Simulation summary

Calculations on a C atom (bonded to 3 H and C; one of 2 alike) of intact adsorbed iPrOH on hydroxylated wurtzite ZnO(0001), with 5.6 bridging OH per nm² (coverage 0.92 per nm²) with r2SCAN on r2SCAN+rVV10 geometries (remark: the slab has an unscreened polarization field; at best metastable, as a reacted form is lower; a bond of the surface opens) yield an initial-state Bader charge of C (no core hole) of 0.00 e, a Bader charge on C in the core-hole state, including the charge of the hole of -1.09 e and an increase in the adsorbate's Bader electron population with the core hole (an overestimate of the charge transfer) of 0.11.